* Si, point defect Re_Si, charge-state-specific ground-state geometry: HSE06 transition level above valence band (0/-1) 0.46 eV, pressure coefficient of the transition level's height above the valence band (0/-1) -8 meV/GPa, pressure coefficient of the transition level's depth below the conduction band (0/-1) -10 meV/GPa; vs measured: Si (Fd-3m): defect level below the conduction band = 0.07 eV (single crystal, for Re, acceptor, DLTS)
* BN (space group F-43m), interstitial O: G0W0 from r2SCAN + r2SCAN relaxation energies (remark: a lower state may be missing; the host's gap may be too narrow; not converged with the cell's size; not checked against measurements) transition level above valence band (+1/0) 1.87 eV